{"formula": "Co-Pt-Ni compound Co₂Pt₂Ni", "sg": "Imm2", "xc": "EAM (force field)", "remark": "without LO-TO splitting", "highest phonon wavenumber at q = 0 (without LO–TO splitting) [1/cm]": 270}
{"formula": "C2 I6 Se1", "sg": "P2₁/m", "case": "at 3 GPa", "xc": "GW (G0W0 from r2SCAN)", "remark": "doubtful", "calculated energy band gap [eV]": 0.24}
{"formula": "Au-Cu compound AuCu", "sg": "Pm3̄m", "case": "on the lattice of PdCu", "xc": "r2SCAN", "mean NN distance [angstrom]": 2.584, "average Au-site bond length (8 nearest neighbors) [angstrom]": 2.584}
{"formula": "Zr3MoCN3", "sg": "P4/mmm", "xc": "r2SCAN", "ρ [g/cc]": 7.492, "mean NN distance [angstrom]": 2.239, "a [angstrom]": 4.580, "lattice constant c [angstrom]": 4.477, "average Mo-site bond length (6 nearest neighbors) [angstrom]": 2.273}
{"formula": "V₆WSi (vanadium tungsten silicide)", "sg": "Pm3̄", "xc": "r2SCAN", "bulk modulus K [GPa]": 209}
{"formula": "MoMnIr6", "sg": "P-6m2", "xc": "vdW-DF-cx", "remark": "not the ground state", "density of states within about 0.2 eV of the Fermi energy [states/eV per atom]": 0.818, "spin polarisation in the vicinity of the Fermi level [%]": 46.41, "maximum site-projected spin moment [Bohr magnetons]": 2.620}
{"formula": "MgCo2BiO6", "sg": "R3", "case": "-2% biaxial strain in the (0001) plane", "xc": "PBEsol", "density of states within about 0.2 eV of the Fermi energy [states/eV per atom]": 0.394, "total energy per atom referenced to zero strain [meV atom⁻¹]": 8.900, "average in-plane normal stress (+ tensile, − compressive) [GPa]": -7.035}
{"formula": "Sr₂TiNbO₆ (strontium titanium niobium oxide)", "sg": "I4/m", "xc": "PBEsol", "cell volume per atom [Å3/atom]": 12.4}
{"formula": "Nb5WMn4", "sg": "P4/mmm", "xc": "PBEsol", "ρ [g/cc]": 9.978, "mean NN distance [angstrom]": 2.648, "a [angstrom]": 3.064, "lattice constant c [angstrom]": 15.39, "average W-site bond length (8 nearest neighbors) [angstrom]": 2.734}
{"formula": "laitakarite (Bi₄Se₃)", "sg": "R3̄m", "case": "+2.4% uniaxial strain along [11-20]", "xc": "r2SCAN+D3(BJ)", "a [angstrom]": 4.270, "lattice constant c [angstrom]": 40.35, "ρ [g/cc]": 8.262, "mean NN distance [angstrom]": 2.942, "minimum first-shell distance around Bi [angstrom]": 2.877, "maximum first-shell bond length around bismuth [angstrom]": 3.095, "expt.": "unstrained Bi4Se3 (R-3m): a = 4.27, c = 39.9 Å (single crystal)"}
{"formula": "Y-Pd-Au-Zn compound Y₄PdAu₂Zn", "sg": "R3̄m", "case": "-2% uniaxial strain along [11-20]", "xc": "r2SCAN", "cell volume per atom [Å3/atom]": 22.4}
{"formula": "Ru-Rh-Co compound Ru₃Rh₂Co₂", "sg": "R3̄m", "xc": "PBEsol", "calculated energy band gap [eV]": 0.00}
{"formula": "Ga₂AlAs₃ (gallium aluminum arsenide)", "sg": "Cmc2₁", "case": "-1.5% uniaxial strain along [100], other dimensions held", "xc": "HSE06", "calculated lowest direct bandgap [eV]": 1.836, "total energy per atom referenced to zero strain [meV atom⁻¹]": 2.470, "uniaxial stress (+ tensile, − compressive) [GPa]": -2.226}
{"formula": "Ho2CN2O2", "sg": "P-3m1", "xc": "CAM-B3LYP", "maximum site-projected spin moment [Bohr magnetons]": 3.939}
{"formula": "Ta-Mn-Pt compound TaMnPt₂", "sg": "I4/mmm", "xc": "BEEF-vdW", "net magnetization [μB/atom]": 0.73}
{"formula": "YAlSi₂ (yttrium aluminum silicide)", "sg": "P3̄m1", "xc": "PET-OMat-S (machine-learned potential)", "ΔH_f [eV/atom]": -0.45}